First-principles data

crystal	space group	system	functional	result
CrSb₃S₈	R-3m	2D form, 1 layer	r2SCAN+rVV10	mean density of states in a window of roughly ±0.2 eV centred on EF 0.281 states/eV per atom; DOS spin polarization near EF 2.72 %; highest spin moment of any atom 2.560 μB
Hf₃TaSe₈	P2/m	2D form, 1 layer	r2SCAN+D3(BJ)	mean density of states in a window of roughly ±0.2 eV centred on EF 0.294 states/eV per atom